r2SCAN+rVV10 gives monoclinic manganese platinum arsenide Mn5PtAs2 (space group C2) a maximum magnetic moment on an individual atom of 3.84 μ_B, a volume magnetization μ0M of 0.00 T, a magnitude of the spin polarization at the Fermi level of 0.00 % and a lowest energy among non-FM spin configurations, referenced to FM of -131 meV per magnetic atom.
r²SCAN predicts that rhombohedral GeIrO3 (space group R-3) (remark: the magnetic order is undecided) has a maximum magnetic moment on an individual atom of 0.50 μ_B, a volume magnetization μ0M of 0.16 T, a magnitude of the spin polarization at the Fermi level of 100 % and a lowest energy among non-FM spin configurations, referenced to FM of 0.0 meV per magnetic atom.
r²SCAN predicts that monoclinic CrVO(PO4) (space group C2/c) has a maximum magnetic moment on an individual atom of 2.31 μ_B, a volume magnetization μ0M of 0.00 T and a lowest energy among non-FM spin configurations, referenced to FM of -218 meV per magnetic atom.
r²SCAN gives monoclinic Ba2Ag(PO4)2 (space group P21/c) a maximum magnetic moment on an individual atom of 0.37 μ_B, a volume magnetization μ0M of 0.00 T and a lowest energy among non-FM spin configurations, referenced to FM of -55 meV per magnetic atom.
r²SCAN predicts that orthorhombic YCoIn2 intermetallic (space group Pmma) (remark: the magnetic order is undecided) has a maximum magnetic moment on an individual atom of 1.95 μ_B, a volume magnetization μ0M of 0.24 T, a magnitude of the spin polarization at the Fermi level of 5 % and a lowest energy among non-FM spin configurations, referenced to FM of 1 meV per magnetic atom.
r2SCAN+U gives Li2VO2F (space group Cmcm) a maximum magnetic moment on an individual atom of 1.50 μ_B, a volume magnetization μ0M of 0.00 T and a lowest energy among non-FM spin configurations, referenced to FM of -74 meV per magnetic atom.
r2SCAN+U gives tetragonal copper mercury oxide CuHgO2 (space group P41212) a maximum magnetic moment on an individual atom of 0.62 μ_B, a volume magnetization μ0M of 0.00 T and a lowest energy among non-FM spin configurations, referenced to FM of -114 meV per magnetic atom.
r2SCAN+rVV10 predicts that monoclinic vanadium copper phosphide VCu3P2 (space group P21) (remark: the magnetic order is undecided) has a maximum magnetic moment on an individual atom of 0.63 μ_B, a volume magnetization μ0M of 0.04 T, a magnitude of the spin polarization at the Fermi level of 2 % and a lowest energy among non-FM spin configurations, referenced to FM of -1 meV per magnetic atom.
r2SCAN+rVV10 gives monoclinic vanadium chromium cobalt arsenide VCr2CoAs3 (space group P21/m) a maximum magnetic moment on an individual atom of 2.97 μ_B, a volume magnetization μ0M of 0.00 T, a magnitude of the spin polarization at the Fermi level of 0.00 % and a lowest energy among non-FM spin configurations, referenced to FM of -53 meV per magnetic atom.
r2SCAN+rVV10 predicts that triclinic chromium ruthenium sulfide Cr2RuS5 (space group P-1) has a maximum magnetic moment on an individual atom of 2.63 μ_B, a volume magnetization μ0M of 0.00 T and a lowest energy among non-FM spin configurations, referenced to FM of -95 meV per magnetic atom.
r2SCAN+U predicts that monoclinic molybdenum technetium oxide Mo2TcO8 (space group C2/m) has a maximum magnetic moment on an individual atom of 1.49 μ_B, a volume magnetization μ0M of 0.00 T and a lowest energy among non-FM spin configurations, referenced to FM of -96.3 meV per magnetic atom.
r2SCAN+U gives BaYNiO4 (space group P21/m) (remark: the magnetic order is undecided) a maximum magnetic moment on an individual atom of 1.53 μ_B, a volume magnetization μ0M of 0.13 T, a magnitude of the spin polarization at the Fermi level of 100 % and a lowest energy among non-FM spin configurations, referenced to FM of 0.0 meV per magnetic atom.
PBEsol predicts that cubic V3In intermetallic (space group Pm-3n) (remark: the magnetic order is undecided) has a maximum magnetic moment on an individual atom of 0.10 μ_B, a volume magnetization μ0M of 0.08 T, a magnitude of the spin polarization at the Fermi level of 3 % and a lowest energy among non-FM spin configurations, referenced to FM of 0.0 meV per magnetic atom.
r²SCAN gives hexagonal manganese iron antimonide MnFe2Sb3 (space group P63/mcm) a maximum magnetic moment on an individual atom of 3.49 μ_B, a volume magnetization μ0M of 0.34 T, a magnitude of the spin polarization at the Fermi level of 9 % and a lowest energy among non-FM spin configurations, referenced to FM of -69 meV per magnetic atom.
r2SCAN+rVV10 gives tetragonal silver copper oxide Ag2Cu2O3 (space group I41/amd) a maximum magnetic moment on an individual atom of 0.58 μ_B, a volume magnetization μ0M of 0.00 T and a lowest energy among non-FM spin configurations, referenced to FM of -44.3 meV per magnetic atom.
r²SCAN gives CsAg2F5 (space group C2/c) a maximum magnetic moment on an individual atom of 0.42 μ_B and a volume magnetization μ0M of 0.00 T.